ScRu$_2$Si (Fm-3m, No. 225) was studied in DFT-r2SCAN, where its modulus of rigidity (G) equals 77.7 GPa, its Young's modulus equals 208 GPa, its Poisson's ratio ν equals 0.34, its density equals 8.13 g/cc, its K equals 212 GPa and its elastic anisotropy index Aᵁ equals 0.33.